{"formula": "reaction Hf(MeCp)2(NH)* → Hf(MeCp)2N* + H* on Hf/N-terminated HfN(100)", "xc": "harmonic transition-state theory on RPBE//rev-vdW-DF2", "remark": "an adsorbate's ring lies on the surface, and has nearly left its metal", "log10 of the rate constant of the forward reaction in s⁻¹ at 200 °C": -4.8, "log10 of the rate constant of the forward reaction in s⁻¹ at 300 °C": -1.7, "log10 of the rate constant of the forward reaction in s⁻¹ at 400 °C": 0.6, "log10 of the reverse rate constant in s⁻¹ at 300 °C, per site at unit coverages": -1.6}
{"formula": "MoCl4* dissociation to MoCl3* + Cl* on NH/Mo(110) with 7.1 NH species/nm²", "case": "supercell area of 1.12 nm²", "xc": "harmonic transition-state theory on r2SCAN+rVV10//rev-vdW-DF2", "remark": "the same calculation in rev-vdW-DF2 missed its lab check on clean surfaces' barriers; the layer rearranges into a higher form than its reference, and a lower one may exist; it may split as it lands; the layer has a lower arrangement that the search missed; the search may have missed a lower arrangement of the layer; may be too fast, as any rise to the separated fragments isn't counted", "log10 of the rate constant of the forward reaction in s⁻¹ at 200 °C": 8.8, "log10 of the rate constant of the forward reaction in s⁻¹ at 300 °C": 9.5, "log10 of the rate constant of the forward reaction in s⁻¹ at 400 °C": 10.0}
{"formula": "elementary step *CH3OH → *CH3O + *H on Rh(111) in the presence of 1.9 adsorbed MeCp per nm²", "case": "supercell area of 1.57 nm²", "xc": "harmonic transition-state theory on r2SCAN+rVV10//rev-vdW-DF2", "remark": "the same calculation in rev-vdW-DF2 missed its lab check on clean surfaces' barriers; the slab's lower magnetic state isn't used", "log10 of the rate constant of the forward reaction in s⁻¹ at 200 °C": 7.1, "log10 of the rate constant of the forward reaction in s⁻¹ at 300 °C": 7.8, "log10 of the rate constant of the forward reaction in s⁻¹ at 400 °C": 8.3, "log10 of the reverse rate constant in s⁻¹ at 300 °C, per site at unit coverages": 5.9}
{"formula": "reaction Ir(C2H4)2(Cp)* → Ir(C2H4)2* + (Cp)* on Ir(111) precovered with 1.9 (Cp) per nm²", "case": "supercell area of 1.61 nm²", "xc": "harmonic transition-state theory on optB88-vdW//rev-vdW-DF2", "remark": "the same calculation in rev-vdW-DF2 missed its lab check on clean surfaces' barriers; the layer has a lower arrangement that the search missed; the path may rise further; only an estimate, as no saddle converged; may be too fast, as any rise to the separated fragments isn't counted", "log10 of the rate constant of the forward reaction in s⁻¹ at 200 °C": 2.7, "log10 of the rate constant of the forward reaction in s⁻¹ at 300 °C": 4.4, "log10 of the rate constant of the forward reaction in s⁻¹ at 400 °C": 5.6}
{"formula": "dissociation of adsorbed CH2C(C)CC into adsorbed CHC(C)CC and H on the Al/Ru-terminated RuAl(110) surface", "xc": "harmonic transition-state theory on r2SCAN+rVV10//rev-vdW-DF2", "remark": "the same calculation in rev-vdW-DF2 missed its lab check on barriers; the slab's lower magnetic state isn't used", "log10 of the rate constant of the forward reaction in s⁻¹ at 200 °C": 3.2, "log10 of the rate constant of the forward reaction in s⁻¹ at 300 °C": 4.9, "log10 of the rate constant of the forward reaction in s⁻¹ at 400 °C": 6.1, "log10 of the reverse rate constant in s⁻¹ at 300 °C, per site at unit coverages": 8.5}
{"formula": "CH3CH2I* → CH3CHI* + H* on Ru(0001) with 3.1 Me-amd per nm²", "case": "1.59 nm² cell, Me-amd: N,N'-dimethylacetamidinate", "xc": "harmonic transition-state theory on optB88-vdW//rev-vdW-DF2", "remark": "the same calculation in rev-vdW-DF2 missed its lab check on clean surfaces' barriers; the barrier may be too high, as the path starts above the reactants' lowest state; further bonds break past the saddle", "log10 of the rate constant of the forward reaction in s⁻¹ at 200 °C": -5.8, "log10 of the rate constant of the forward reaction in s⁻¹ at 300 °C": -2.7, "log10 of the rate constant of the forward reaction in s⁻¹ at 400 °C": -0.4, "log10 of the reverse rate constant in s⁻¹ at 300 °C, per site at unit coverages": 9.9, "log₁₀ of the reaction probability per gas-surface collision at 300 °C, without blocking by the layer": -13.4}
{"formula": "AlCl2* → AlCl* + Cl*, Al/Cu-terminated θ-CuAl2(101)", "xc": "harmonic transition-state theory on rev-vdW-DF2", "remark": "this method missed its lab check on barriers", "log10 of the rate constant of the forward reaction in s⁻¹ at 200 °C": 9.2, "log10 of the rate constant of the forward reaction in s⁻¹ at 300 °C": 9.7, "log10 of the rate constant of the forward reaction in s⁻¹ at 400 °C": 10.1, "log10 of the reverse rate constant in s⁻¹ at 300 °C, per site at unit coverages": 9.0}
{"formula": "decomposition of Si2Cl6* into SiCl2SiCl3* and Cl* over Si-terminated C54 TiSi2(111) with N(CH3)2 preadsorbed at 3.7 × 10¹⁴ cm⁻²", "case": "supercell area of 1.36 nm²", "xc": "harmonic transition-state theory on r2SCAN+rVV10//rev-vdW-DF2", "remark": "the same calculation in rev-vdW-DF2 missed its lab check on clean surfaces' barriers; the barrier may be too low, as DFT didn't follow the whole path; may be too fast, as any rise to the separated fragments isn't counted", "log10 of the rate constant of the forward reaction in s⁻¹ at 200 °C": 2.0, "log10 of the rate constant of the forward reaction in s⁻¹ at 300 °C": 4.0, "log10 of the rate constant of the forward reaction in s⁻¹ at 400 °C": 5.4, "log₁₀ of the reaction probability per gas-surface collision at 300 °C, without blocking by the layer": -8.8}
{"formula": "elementary step CH3CHCH2N(CH3)CH3* + * → CH3CHCHN(CH3)CH3* + H* on Ni2Al3(10-11) with Al termination", "xc": "harmonic transition-state theory on optB88-vdW//rev-vdW-DF2", "remark": "the same calculation in rev-vdW-DF2 missed its lab check on barriers", "log10 of the rate constant of the forward reaction in s⁻¹ at 200 °C": 1.5, "log10 of the rate constant of the forward reaction in s⁻¹ at 300 °C": 3.8, "log10 of the rate constant of the forward reaction in s⁻¹ at 400 °C": 5.5, "log10 of the reverse rate constant in s⁻¹ at 300 °C, per site at unit coverages": 1.2}
{"formula": "reaction ZrHCp2Cl* → ZrCp2Cl* + H* on Al-terminated D023-ZrAl3(110)", "xc": "harmonic transition-state theory on RPBE//rev-vdW-DF2", "remark": "an earlier saddle may be higher", "log10 of the rate constant of the forward reaction in s⁻¹ at 200 °C": 2.0, "log10 of the rate constant of the forward reaction in s⁻¹ at 300 °C": 3.8, "log10 of the rate constant of the forward reaction in s⁻¹ at 400 °C": 5.1, "log10 of the reverse rate constant in s⁻¹ at 300 °C, per site at unit coverages": 5.1}